Task: estimate the r²SCAN result for Al₂Be₃Co₂Rh₄ in I4/mmm, #139.
Answer: energy above competing phases 26 meV/atom and states at Fermi level 0.31 per eV per atom

Q: What does r²SCAN give for CsFO₂Se in Pnma, #62?
A: The energy above competing phases is -39 meV/atom.

Q: What does r²SCAN give for Sr2NiGa5Si in Cmcm?
A: The energy above competing phases is 68 meV/atom and the states at Fermi level is 0.37 per eV per atom.

Task: estimate the r²SCAN result for FeNb₂ in P4₂/mnm, #136.
Answer: energy above competing phases 35 meV/atom and states at Fermi level 0.97 per eV per atom

Q: What does r²SCAN give for Mn₆RuSn in P4/m, #83?
A: The energy above competing phases is 27 meV/atom and the states at Fermi level is 0.70 per eV per atom.

Q: What does r²SCAN give for CuMoRh₂ in P2/m, #10?
A: The energy above competing phases is 31 meV/atom and the cohesive energy is 5.26 eV/atom.

Task: estimate the r²SCAN result for W3Ru3Cd in Cm.
Answer: energy above competing phases 60 meV/atom, cohesive energy 6.24 eV/atom and states at Fermi level 0.64 per eV per atom

Q: What does r²SCAN give for Mg₂NNbO₅Ti in P1, #1?
A: The energy above competing phases is 57 meV/atom and the cohesive energy is 6.11 eV/atom.

Q: What does r²SCAN+U give for Mo₃O₅ in P2₁/c, #14?
A: The energy above competing phases is 42 meV/atom and the states at Fermi level is 0.04 per eV per atom.

Task: estimate the r²SCAN+rVV10 result for AuGe₂RhS₆ in Pc, #7.
Answer: energy above competing phases 40 meV/atom

Q: What does r²SCAN+U+rVV10 give for Cl₁₄Ni₂W₃ in P-1, #2?
A: The energy above competing phases is 41 meV/atom.

Task: estimate the r²SCAN+rVV10 result for Ti2V3P5 in Cmcm.
Answer: energy above competing phases 26 meV/atom

Task: estimate the HSE result for Al₄Be₁₅O₂₁ in P31m, #157.
Answer: energy above competing phases 50 meV/atom

Q: What does r²SCAN give for Be₂H₆Mg in C2/c, #15?
A: The energy above competing phases is 11 meV/atom.

Task: estimate the r²SCAN result for B₂IrOs₄ReSc₂ in P4/mbm, #127 (remark: with spin-orbit coupling).
Answer: energy above competing phases 46 meV/atom

Task: estimate the r²SCAN result for Al₂InMn in P4/nmm, #129.
Answer: energy above competing phases 34 meV/atom and cohesive energy 3.37 eV/atom